DFT results

FeCo2Ni (space group C2/m), +3% uniaxial strain along [010] | PBEsol | net magnetic moment μ: 1.65 Bohr magnetons per atom
CeNi2As2 (space group I4/mmm) | WC (remark: doubtful) | net magnetic moment μ: 0.07 Bohr magnetons per atom